Computed values

formula; symmetry; case; method; remark; result
Ti3Sb; I4/mcm; (101) surface, 9.3 Å film; r2SCAN; -; "mean distance to the closest neighbouring atom 2.694 angstrom; distance between the top and bottom atomic planes of the slab 7.965 angstrom; shortest interatomic distance 2.600 angstrom"
NbPd2; -; (110) film, about 9 Å thick, with Ta for the outermost Nb; PBEsol; -; "mean distance to the closest neighbouring atom 2.651 angstrom; thickness between the outermost atoms 6.967 angstrom; nearest-neighbour separation between a substitutional atom and the host film 2.656 angstrom"
SrMgAg2Zn2(11-20) surface; P-3m1; d_slab = 6.8 Å; r2SCAN; -; "mean distance to the closest neighbouring atom 2.775 angstrom; distance between the top and bottom atomic planes of the slab 4.535 angstrom; shortest interatomic distance 2.595 angstrom"
Ag5Al(11-20) surface; P-3m1; d_slab = 8.7 Å; r2SCAN; -; "mean distance to the closest neighbouring atom 2.756 angstrom; distance between the top and bottom atomic planes of the slab 7.170 angstrom; shortest interatomic distance 2.681 angstrom"
CaIrO4(010) surface; P2_1/c; d_slab = 10.3 Å; r2SCAN; -; "mean distance to the closest neighbouring atom 1.919 angstrom; distance between the top and bottom atomic planes of the slab 9.603 angstrom; shortest interatomic distance 1.773 angstrom"
Zr2N(10-10) surface; P-3m1; d_slab = 11.3 Å; r2SCAN; -; "mean distance to the closest neighbouring atom 2.231 angstrom; distance between the top and bottom atomic planes of the slab 9.982 angstrom; shortest interatomic distance 2.130 angstrom"
NbW3Te8; -; free-standing 2D crystal; r2SCAN; -; "mean distance to the closest neighbouring atom 2.738 angstrom; thickness between the outermost atoms 3.725 angstrom; unit-cell edge length a 7.152 angstrom; mean W–neighbor distance (6 nearest neighbors) 2.741 angstrom; mean Nb–neighbor distance (6 nearest neighbors) 2.792 angstrom"
TaNbNi2Al4(010) surface; Cm; d_slab = 5.6 Å; r2SCAN; -; "mean distance to the closest neighbouring atom 2.511 angstrom; distance between the top and bottom atomic planes of the slab 4.453 angstrom; shortest interatomic distance 2.411 angstrom"
MnFe2Ni; R-3m; (11-20) surface, 4.9 Å film; PBEsol; doubtful; "mean distance to the closest neighbouring atom 2.375 angstrom; distance between the top and bottom atomic planes of the slab 3.658 angstrom; shortest interatomic distance 2.363 angstrom"
Mg2Cd3Se2Te3(100) surface; I-4m2; d_slab = 8.9 Å; HSE06; -; "mean distance to the closest neighbouring atom 2.683 angstrom; distance between the top and bottom atomic planes of the slab 7.434 angstrom; shortest interatomic distance 2.604 angstrom"
RaAg2SnS4(010) surface; I222; d_slab = 14.5 Å; HSE06; -; "mean distance to the closest neighbouring atom 2.525 angstrom; distance between the top and bottom atomic planes of the slab 14.09 angstrom; shortest interatomic distance 2.391 angstrom"
V5MnRu4(110) surface; P4/mmm; d_slab = 8.3 Å; r2SCAN; -; "mean distance to the closest neighbouring atom 2.451 angstrom; distance between the top and bottom atomic planes of the slab 6.509 angstrom; shortest interatomic distance 2.262 angstrom"
Ti6C5; -; film, in (110) orientation,, around 9 angstroms thick, outermost titanium swapped out for hafnium; PBEsol; -; "mean distance to the closest neighbouring atom 2.055 angstrom; thickness between the outermost atoms 8.011 angstrom; nearest-neighbour separation between a substitutional atom and the host film 2.062 angstrom"
RaCoN3(010) surface; C2/m; d_slab = 4.5 Å; r2SCAN; -; "mean distance to the closest neighbouring atom 1.696 angstrom; distance between the top and bottom atomic planes of the slab 2.158 angstrom; shortest interatomic distance 1.170 angstrom"
Ta3Au(110) surface; P4/mmm; d_slab = 7.1 Å; r2SCAN; -; "mean distance to the closest neighbouring atom 2.771 angstrom; distance between the top and bottom atomic planes of the slab 4.746 angstrom; shortest interatomic distance 2.726 angstrom"
MnNi3Zn2(10-10) surface; P-3m1; d_slab = 3.5 Å; PBEsol; -; "mean distance to the closest neighbouring atom 2.324 angstrom; distance between the top and bottom atomic planes of the slab 2.670 angstrom; shortest interatomic distance 2.250 angstrom"
TlMnAsI6(11-20) surface; P312; d_slab = 7.3 Å; PBEsol; -; "mean distance to the closest neighbouring atom 2.708 angstrom; distance between the top and bottom atomic planes of the slab 8.603 angstrom; shortest interatomic distance 2.581 angstrom"
W5S7Se3; Cm; free-standing 2D crystal, 2-layer; r²SCAN+D3(BJ); -; "mean distance to the closest neighbouring atom 2.426 angstrom; thickness between the outermost atoms 9.814 angstrom; mean layer spacing 6.348 angstrom"
ZrCo2P2; -; (100) film, about 7 Å thick (on the ordered crystal's own axes), with Mn for the outermost Co; PBEsol; -; "mean distance to the closest neighbouring atom 2.285 angstrom; thickness between the outermost atoms 5.741 angstrom; nearest-neighbour separation between a substitutional atom and the host film 2.196 angstrom"
La4GeSb; -; film, in (001) orientation,, ≈9-Å-thick layer with the outermost Sb substituted by Bi, indices in the ordered crystal's lattice basis; PBEsol; -; "mean distance to the closest neighbouring atom 3.101 angstrom; thickness between the outermost atoms 7.131 angstrom; nearest-neighbour separation between a substitutional atom and the host film 3.243 angstrom"
LiNbOsSn; F-43m; (110) surface, 11.1 Å film; r2SCAN; -; "mean distance to the closest neighbouring atom 2.653 angstrom; distance between the top and bottom atomic planes of the slab 10.72 angstrom; shortest interatomic distance 2.574 angstrom"
La4InTe3; I4/mmm; (100) surface, 9.6 Å film; r2SCAN; -; "mean distance to the closest neighbouring atom 3.185 angstrom; distance between the top and bottom atomic planes of the slab 6.846 angstrom; shortest interatomic distance 3.095 angstrom"
Mg2InBi(001) surface; Pmmn; d_slab = 10.5 Å; PBEsol; -; "mean distance to the closest neighbouring atom 3.089 angstrom; distance between the top and bottom atomic planes of the slab 7.960 angstrom; shortest interatomic distance 3.050 angstrom"
CsScGeBr6(11-20) surface; P312; d_slab = 10.5 Å; r2SCAN; -; "mean distance to the closest neighbouring atom 2.694 angstrom; distance between the top and bottom atomic planes of the slab 10.67 angstrom; shortest interatomic distance 2.450 angstrom"